DFT results

With transition-state theory on r²SCAN+rVV10 (no better than guessing on published processes), we obtain for the initial uptake of trimethylaluminium after the inhibitor acetic acid (100 Pa; a layer with a one-molecule gap in each cell wherever it stays) on clean Cu(111) vs. amorphous SiO2 with 4.1 OH/nm² (p_precursor = 10 Pa) (remark: this method missed its lab check on sticking probabilities; first steps on ideal surfaces, not a film's selectivity; one patch of a glass that a learned potential made; the slab has a lower form; this approach missed its lab check on selectivity; uptake on Cu(111) is rough; uptake on SiO2 may be too low) a log10 of the uptake rate ratio of Cu(111) to SiO2 at 150 °C of 0.3 and a log10 of the uptake rate ratio of Cu(111) to SiO2 at 250 °C of 0.6.